First-principles data

Al adatom on Al-terminated D513 Ni2Al3(0001), non-reconstructed surface, lowest-γ termination by RPBE + transition-state theory with r2SCAN vibrations (remark: the same calculation in r2SCAN missed its lab check on pure metals' adatoms; this ideal face wouldn't be stable in equilibrium) → log10 of the defect diffusion coefficient in cm²/s at 300 °C -6.5
tetragonal Al4Ca (I4/mmm), Ca vacancy (V(Ca)) by PBEsol + transition-state theory with r2SCAN vibrations (remark: the same calculation in r2SCAN missed its lab check on diffusion in compounds; a lower path may exist) → log10 of the basal-plane defect diffusion coefficient in cm²/s at 300 °C -24.7
Al6Re (Cmcm), Al vacancy by RPBE + transition-state theory with r2SCAN vibrations (remark: the same calculation in r2SCAN missed its lab check on diffusion in compounds) → log₁₀ of the defect's own diffusivity parallel to c (cm²/s, not multiplied by defect concentration) at 300 °C -5.4
the Si adatom on Si/Zr-terminated CrB-type ZrSi(001), ideal cut by r2SCAN + transition-state theory with r2SCAN vibrations (remark: this method missed its lab check on pure metals' adatoms; this ideal face wouldn't be stable in equilibrium) → log10 of the in-plane defect diffusivity perpendicular to [100] in cm²/s at 300 °C -19.8
aluminum adatom on the (110) face of fcc aluminum, non-reconstructed surface by r2SCAN + transition-state theory with r2SCAN vibrations (remark: this method missed its lab check; this ideal face wouldn't be stable in equilibrium) → log10 of the in-plane defect diffusivity perpendicular to [-110] in cm²/s at 300 °C -6.6
adsorbed Si atom on Si/Ti-terminated TiSi(010) (FeB structure), non-reconstructed surface by RPBE + transition-state theory with r2SCAN vibrations (remark: the same calculation in r2SCAN missed its lab check on pure metals' adatoms; this ideal face wouldn't be stable in equilibrium) → log10 of the [001]-direction defect diffusion coefficient in cm²/s at 300 °C -16.0
Si_ad on Si-terminated IrSi(011) (MnP type), non-reconstructed surface, lowest-γ termination by PBEsol + transition-state theory with r2SCAN vibrations (remark: the same calculation in r2SCAN missed its lab check on pure metals' adatoms; the perfect crystal would probably distort at 0 K; the crystal distorts easily, so it may depend on the cell) → log10 of the [100]-direction defect diffusion coefficient in cm²/s at 300 °C -15.3
orthorhombic LuSi (Cmcm), Si self-interstitial (Si(i)) by RPBE + transition-state theory with r2SCAN vibrations (remark: the same calculation in r2SCAN missed its lab check on diffusion in compounds) → log10(D_defect,b / cm² s⁻¹) at 300 °C -12.7